First-principles data

amorphous InGaZnO4 of low density (4.75 g/cm³), O atom (bonded to 1 In, 1 Ga and 2 Zn; 2.98 Å from the defect) at an O vacancy holding two H (charge 0; as two H on metals; the missing O was bonded to 1 Ga and 2 Zn; nearest metals Ga at 1.8 Å, Zn at 2.0 Å, Zn at 2.8 Å, In at 2.9 Å and Ga at 3.7 Å)
functional: r²SCAN
remark: such values missed their lab check; a learned potential made the glass
quadrupole coupling C_Q of ¹⁷O: 1.38 MHz
field-gradient asymmetry η: 0.69